First-principles data

PBEsol predicts that Sn at the (10-11)[1-210] symmetric tilt boundary in hexagonal close-packed Ru (number of solute atoms per unit GB area = 1.52 nm⁻²) (remark: the same calculation in r2SCAN missed its lab check) has a segregation energy from its most stable site in bulk Ru (negative if bound) (most stable site) of -0.25 eV.